BH2F adsorbed on the Mo(111) surface
functional: rev-vdW-DF2
minimum adsorbate–surface B–Mo distance: 2.38 Å
minimum adsorbate–surface H–Mo distance: 1.92 Å
minimum adsorbate–surface F–Mo distance: 2.22 Å
internal B-H bond length of the adsorbate: 1.31 Å
internal B-F bond length of the adsorbate: 1.53 Å